First-principles data

Calculations on Agᵢ migration in ZrB₂ in P6/mmm with r2SCAN yield a Bader charge on Ag at the saddle point of -0.50 e, an Ag magnetic moment at the saddle point of 0 Bohr magnetons, a saddle-point relaxation volume of 26.9 Å³, a minimum Ag-B distance at the transition state of 1.93 Å and a minimum Ag-Zr distance at the transition state of 2.23 Å.
With r2SCAN, we obtain for Ag substituting for N in hexagonal vanadium nitride (VN) in P-6m2 a Bader charge on Ag of -0.41 e, an Ag magnetic moment of 0 Bohr magnetons, a defect relaxation volume of 16.1 Å³, a shortest silver-vanadium distance of 2.28 Å and a shortest silver-nitrogen distance of 2.64 Å.
With r2SCAN, we obtain for amorphous Si₃N₄ with one added Ag atom (charge -1 e, most stable site in each amorphous cell, cell-averaged) (remark: a learned potential made the glass; the guest binds to a flaw of the glass in some cells) a Bader charge on the Ag atom of 0.42 e and a net magnetic moment (spin) of 0.0 Bohr magnetons.
With r2SCAN, we obtain for an extra Ag atom in porous organosilicate glass (SiCOH) with two methyl groups to three Si (charge +2, mean over cells' lowest sites) (remark: the glass is a bond-switching model) a Bader charge on the Ag atom of 0.78 e and a net magnetic moment (spin) of 1 Bohr magnetons.
With r2SCAN, we obtain for an Ag-for-Si substitution (AgSi) in Mo₃Si in Pm3̄n a Bader charge on Ag of -0.74 e, an Ag magnetic moment of 0 Bohr magnetons, a defect relaxation volume of 4.8 Å³ and a shortest silver-molybdenum distance of 2.78 Å.